DFT results

Cr4Co2CAs in P-3m1, no. 164 / HSE06 / calculated band gap: 0.00 eV
CdSiN2 in I-42d, no. 122, +2.4% isotropic strain within the (001) plane / GLLB-SC / calculated band gap: 2.91 eV
Hg3Zn3SSe5 in P3m1, no. 156, +3.6% isotropic strain within the (0001) plane / HSE06 / calculated band gap: 0.65 eV
Ti2NiZn5 in I4/mmm, no. 139, -0.5% isotropic strain within the (110) plane / r²SCAN / calculated band gap: 0.00 eV